{"formula": "Sb2OSe2", "sg": "C2/m, No. 12", "xc": "HSE", "calculated min. direct gap [eV]": 1.28}
{"formula": "Ac2NiCoO6", "sg": "P4/mmm, No. 123", "xc": "r²SCAN+U", "crystal density [g/cc]": 9.25, "ΔE vs. competing phases [meV per atom]": 9, "density of states at the Fermi energy [per eV per atom]": 0.11}
{"formula": "Tm2Pt", "sg": "Pnma, No. 62", "xc": "GGA-PBE", "remark": "4f moments left out", "net magnetic moment μ [μB/atom]": 0.00}
{"formula": "NaLiMnO2", "sg": "P-4m2", "xc": "r²SCAN", "net magnetic moment μ [μB/atom]": 0.00}
{"formula": "CsPdPb", "sg": "P42/mmc, No. 131", "xc": "r²SCAN", "E_form [eV atom⁻¹]": -0.25}
{"formula": "CsCoO2", "sg": "I4122, No. 98", "xc": "r²SCAN+U", "net magnetic moment μ [μB/atom]": 0.00}
{"formula": "perovskite KCuF3", "sg": "I4/mcm", "xc": "HSE06+D3", "E_form [eV atom⁻¹]": -2.33}
{"formula": "TiVAs", "sg": "I4/mmm, No. 139", "case": "double counting: fixed, kelvin: 600", "xc": "PBEsol+DMFT at 600 K with a fixed double counting, paramagnetic", "band gap of the paramagnetic state from DMFT [eV]": 0.0, "m*/m_band (DMFT)": 1.3, "Sommerfeld parameter γ per f.u. in dynamical mean-field theory (DMFT) [mJ/(mol K²)]": 6.7, "largest persistent on-site moment along one axis in the paramagnetic DMFT solution [Bohr magnetons]": 0.2, "largest equal-time local moment ⟨m_z²⟩^(1/2) from dynamical mean-field theory (DMFT) [Bohr magnetons]": 1.81}